Simulation summary

Calculations on BaGd4Si3O13 (P63) (site: Gd1) with r2SCAN+U, at the excited state's structure yield an energy depth of the 5d state of trivalent cerium below the conduction-band edge of 0.89 eV.

Calculations on GdYSiO5 (P21/c) with r2SCAN+U, at the excited state's structure yield an energy depth of the 5d state of trivalent cerium below the conduction-band edge of 0.83 eV.

With r2SCAN+U, at the excited state's structure, we obtain for SrCa3Lu8O16 (Pmn21) (site: Ca1) an energy depth of the 5d state of trivalent cerium below the conduction-band edge of 0.92 eV.

Calculations on Ca3Gd9Al13Si7O44N4 (C2) with PBEsol, at the excited state's structure yield an energy depth of the 5d state of trivalent cerium below the conduction-band edge of 0.75 eV.

Calculations on Gd4Si3O12 (R3) (site: Gd4) with r2SCAN+U, at the excited state's structure yield an energy depth of the 5d state of trivalent cerium below the conduction-band edge of 1.17 eV.

Calculations on CaGd2Al4SiO12 (I41/acd) with PBEsol, at the excited state's structure yield an energy depth of the 5d state of trivalent cerium below the conduction-band edge of 0.78 eV.

Calculations on YAl3Se6 (P-31c) with r2SCAN+U, at the excited state's structure yield an energy depth of the 5d state of trivalent cerium below the conduction-band edge of 0.49 eV.